Sc₂ZrAl₆ [P6/mmm], Al_{Zr} (q = 0) defect, 54-atom supercell by DFT (PBEsol) -> density of states within about 0.4 eV of the Fermi level 0.368 states/eV per atom
Mg₂YNi [Cmcm], (001) slab, d_slab = 12.3 Å by DFT (PBEsol) -> work function 3.25 eV
Cd₄Al₆O₁₂S [I4̄3m], Heᵢ (q = 0) defect, 46-atom supercell, referenced to the pure elements by MACE-MPA-0 (machine-learned potential) -> defect formation energy 0.28 eV
Sr₂Pd₄P₃Sb [P4̄m2], Sbᵢ (q = 0) defect, 30-atom supercell, referenced to the pure elements by DFT (PBEsol) -> defect formation energy 1.03 eV
SrCaO2 [P4/mmm], (110) surface, 22.3 Å film by r2SCAN meta-GGA -> ionization energy 3.78 eV
ordered Ag₃Ga₀.₅Al₀.₅ [P4/mmm] by r²SCAN+D3(BJ)-ATM -> density of states within about 0.4 eV of the Fermi level 0.277 states/eV per atom
Y₆Ru₅Ag [Immm], (001) slab, d_slab = 21.5 Å by HSE06 hybrid DFT -> work function 3.54 eV
Ca4RhAg3 [R-3m], Pd substituting for Rh, 1 in 4 by BEEF-vdW (remark: doubtful: it includes the strain energy of another functional's geometry) -> substitution energy -0.60 eV
Ca₂HfO₄ [Pbam], (100) slab, d_slab = 8.5 Å by HSE06 hybrid DFT -> surface energy 1.51 J/m2
Mg2InBi [P4/mmm] by WC -> density of states within about 0.4 eV of the Fermi level 0.384 states/eV per atom
CdHg6SeTeS5 [Cm] by r²SCAN-L (remark: doubtful: it includes the strain energy of another functional's geometry) -> energy of formation -0.22 eV/atom
AgBiF₄ [I4₁md], (110) slab, d_slab = 10.8 Å by DFT (PBEsol) -> electron affinity 3.79 eV